Calculated properties

gaseous Sc(OH)2, name: dihydroxoscandium | binary-encounter-Bethe (BEB) theory on G0W0 levels//ωB97X-D3(BJ) (remark: not checked against measurements) | total electron-impact ionization cross section at 50 eV: 8.23 Å² | total electron-impact ionization cross section at 70 eV: 8.72 Å² | total electron-impact ionization cross section at 100 eV: 8.61 Å² | total electron-impact ionization cross section at 200 eV: 7.07 Å² | total electron-impact ionization cross section at 500 eV: 4.30 Å² | total electron-impact ionization cross section at 1000 eV: 2.64 Å²